Calculated properties

| Compound | Space group | System | Method | Average volume per atom [Å^3/atom] |
|---|---|---|---|---|
| Cu2Si0.75Ge0.25Se3 | Cc | random alloy | r²SCAN | 20.9 |
| trigonal Li₂UCl₆ | P-31c, No. 163 | - | r2SCAN+rVV10 | 24.0 |